Q: What does DFT (LDA) give for neutral N_i in rhombohedral Zr4TiC5 in R-3m, No. 166 (cell size N_atoms = 30)?
A: The density of states within about 0.4 eV of the Fermi level is 0.190 states/eV per atom.

Q: What does DFT-r2SCAN give for the (100) facet of tetragonal La3CoBi in I4/mcm, No. 140 (3.7 Å thick layer) (remark: doubtful)?
A: The density of states within about 0.2 eV of the Fermi level is 0.630 states/eV per atom.

Task: estimate the DFT-r2SCAN result for neutral V_Mn (site 2 of 2) in hexagonal Mn4AuC2As in P-6m2, No. 187 (cell size N_atoms = 32).
Answer: density of states within about 0.4 eV of the Fermi level 0.477 states/eV per atom, spin polarisation near the Fermi level -24.98 %, net spin moment of the cell 37.5 μB and largest spin moment on one atom 2.774 μB

Task: estimate the PBE0 result for triclinic AlGa4N3As2 in P1, No. 1 (remark: doubtful: it includes the strain energy of another functional's geometry).
Answer: energy of mixing from Al5N3As2 and Ga5N3As2 in the C2 structure -18.65 meV/atom

Task: estimate the DFT (LDA) result for F substituting for O (site 6 of 7) in PbZr3O7 in P21/m (1 in 28) (remark: doubtful: it includes the strain energy of another functional's geometry).
Answer: substitution energy 1.94 eV

Task: estimate the DFT-HSE06 result for the (010) facet of orthorhombic Mg4La2PtAg in Amm2, No. 38 (8.8 Å thick layer).
Answer: calculated band gap 0.00 eV

Q: What does DFT-HSE06 give for neutral V_Ru in tetragonal Mn2RuZnN in P4/mmm, No. 123 (cell size N_atoms = 40)?
A: The density of states within about 0.4 eV of the Fermi level is 0.296 states/eV per atom, the net spin moment of the cell is 0.000 μB and the largest spin moment on one atom is 3.569 μB.

Task: estimate the DFT-r2SCAN result for the (010) facet of monoclinic Sn2BiSbTe5 in Cm, No. 8 (9.3 Å thick layer).
Answer: ionization energy 4.56 eV

Q: What does HISS give for Os_Ru in tetragonal MgRu2Ge2 in I4/mmm, No. 139 (1/10 substitution)?
A: The density of states within about 0.4 eV of the Fermi level is 0.178 states/eV per atom.

Task: estimate the DFT-r2SCAN result for a (100)-oriented slab of BaPt2Ga2 (slab thickness of about 9 Å).
Answer: density of states within about 0.2 eV of the Fermi level 0.434 states/eV per atom

Task: estimate the r2SCAN+SOC result for Y5CuGa4 in P4/mmm.
Answer: density of states within about 0.2 eV of the Fermi level 0.571 states/eV per atom

Task: estimate the SevenNet-0 (machine-learned potential) result for orthorhombic Cs2PdTe2 in Immm, No. 71.
Answer: volume 40.7 Å³/atom

Q: What does DFT-PBEsol give for a neutral Ni vacancy (site 2 of 3) in Ni5Si in Cmmm (36-atom cell)?
A: The mean outward shift of the defect site's first shell of neighbours is -0.033 Å and the largest shift of a host atom is 0.102 Å.

Task: estimate the r2SCAN+SOC result for monoclinic ZrNbTi6Si8 in P2/m, No. 10.
Answer: density of states within about 0.4 eV of the Fermi level 0.553 states/eV per atom

Task: estimate the DFT-PBEsol result for the (10-10) facet of rhombohedral Ta2NbP3 in R32, No. 155 (8.2 Å thick layer) (remark: doubtful: the average over energy may be far from the value at the Fermi level itself, and can even change the other way).
Answer: density of states within about 0.2 eV of the Fermi level 0.477 states/eV per atom

Task: estimate the EAM (force field) result for rhombohedral Ni2Cu2Al3 in R3m, No. 160 (remark: doubtful: it relaxed to a cell whose proportions differ from the given one's by over 8%).
Answer: bulk modulus 76 GPa

Task: estimate the optB88-vdW result for monoclinic HfZrTiS6 in Cm, No. 8 (remark: doubtful: it includes the strain energy of another functional's geometry).
Answer: formation energy -1.73 eV/atom

Task: estimate the DFT-r2SCAN result for Au_W in tetragonal WGe2 in I4/mmm, No. 139 (1/9 substitution).
Answer: density of states within about 0.4 eV of the Fermi level 0.226 states/eV per atom

Task: estimate the DFT (LDA) result for a neutral Si-on-In antisite in a sheet of InSiS3 (30-atom cell) (remark: doubtful).
Answer: work function 5.08 eV

Task: estimate the mBEEF result for a (0001) film of La2Pt6Zn (about 12 Å thick (on the ordered crystal's own axes), with Pd for the outermost Pt).
Answer: density of states within about 0.2 eV of the Fermi level 0.204 states/eV per atom

Q: What does DFT-PBEsol give for S substituting for C in Ti3AlC2 in P63/mmc (1 in 16)?
A: The substitution energy is -0.24 eV.

Task: estimate the r2SCAN0 result for Re_Mg in beta-NaFeO2-type MgSiN2 (12.5% Re substitution).
Answer: calculated gap between filled and empty levels 2.863 eV and net spin moment of the cell 1 μB

Task: estimate the DFT-PBEsol result for Te_Cl in a sheet of ScOCl (1/8 substitution).
Answer: calculated widest gap near the Fermi level 1.917 eV and calculated gap between filled and empty levels 0.232 eV

Q: What does HSE12s give for CsVS3 in P-1?
A: The largest spin moment on one atom is 1.239 μB.

Task: estimate the DFT-r2SCAN result for tetragonal ScPd5Si in P4/mmm, No. 123.
Answer: density of states within about 0.4 eV of the Fermi level 0.192 states/eV per atom

Task: estimate the DFT-PBEsol result for the (0001) facet of rhombohedral MnIr2Al4 in R-3m, No. 166 (20.1 Å thick layer).
Answer: density of states within about 0.2 eV of the Fermi level 0.437 states/eV per atom, spin polarisation near the Fermi level -38.91 % and largest spin moment on one atom 3.056 μB

Q: What does DFT-HSE06 give for the (001) surface of RhBiSe in P213 (6.3 Å film)?
A: The calculated band gap is 0.15 eV.

Q: What does DFT-r2SCAN give for triclinic Pt9Ag2Au4 in P-1, No. 2 (remark: doubtful: it includes the strain energy of another functional's geometry)?
A: The formation energy is 0.01 eV/atom.

Task: estimate the DFT-HSE06 result for neutral N_i in tetragonal TiIr2In in I4/mmm, No. 139 (cell size N_atoms = 32).
Answer: density of states within about 0.4 eV of the Fermi level 0.264 states/eV per atom

Task: estimate the LDA (VWN) result for orthorhombic Ba2SnPbRh2Ge4 in Amm2, No. 38 (remark: doubtful: it includes the strain energy of another functional's geometry).
Answer: energy of mixing from BaSnRhGe2 and BaPbRhGe2 in the I4mm structure -0.471 meV/atom

Task: estimate the DFT-HSE06 result for O substituting for N (next to 6 Ti) in Ti2V2AlN3 in P63/mmc (16.7% O).
Answer: density of states within about 0.4 eV of the Fermi level 0.359 states/eV per atom

Task: estimate the DFT-PBEsol result for monoclinic Cu2ZnGa2Se3S2 in Cm, No. 8.
Answer: onset of strong absorption (10 per μm) 1.731 eV, reflectance at 589 nm 31.63 %, refractive index at 589 nm 3.382, extinction coefficient at 589 nm 0.765, refractive index at 193 nm 2.066 and extinction coefficient at 193 nm 2.247